Computed values

[r2SCAN+rVV10] orthorhombic WTe2: volume per atom = 26 Å³ per atom
[r²SCAN] ReNaN2 (space group P63/mmc, No. 194): volume per atom = 10 Å³ per atom